First-principles data

We ran r2SCAN on a neutral Zr vacancy (site 2 of 3) in Zr5C3Sn2 (P-1) (30-atom cell) and found that its DOS within ~0.4 eV of E<sub>F</sub> is 0.319 states/eV per atom. When a thin (100)-oriented layer of Sr<sub>2</sub>CoPtO<sub>6</sub> (about 8 Å thick, with Se for the outermost O) is calculated with r2SCAN, the net spin moment is 0.33 μB/atom.